CeNdO2Cl2 in P4mm / r2SCAN+U / electron effective mass 2.00 electron masses
monoclinic HfAgSi<sub>2</sub>O<sub>7</sub> in C2 / DFT-r2SCAN / electron effective mass 8.60 electron masses
orthorhombic GaDy<sub>3</sub>O<sub>6</sub> in Cmc2<sub>1</sub> / DFT-r2SCAN / electron effective mass 0.46 electron masses
Ge3AsP2 in C2/m / r2SCAN+rVV10 / electron effective mass 0.40 electron masses